Computed values

DFT-PBEsol gives Cs2NaMnH6 in P-3m1 (+3% biaxial strain in the (0001) plane, other dimensions held) a maximum local spin moment of 2.074 Bohr magnetons, an elastic strain energy of 2.891 meV per atom and a mean in-plane stress σ∥ (positive = tensile) of 0.920 GPa.
BLYP gives Y2Si2O7 in #227 (+1% uniaxial strain along [110]) an electron effective mass of 0.38 m_e.
hybrid DFT (HSE06) predicts that SrTiV2O8 in #164 (started as P-3m1) has an a of 5.489 Å, a lattice parameter c of 6.730 Å, a D_calc of 3.455 g/cm3, a mean nearest-neighbour distance of 1.786 Å and a closest interatomic contact involving vanadium of 1.626 Å.
DFT-PBEsol predicts that Nb5In3 in #65 (remark: without LO-TO splitting) has a highest optical phonon frequency at Γ of 239 1/cm.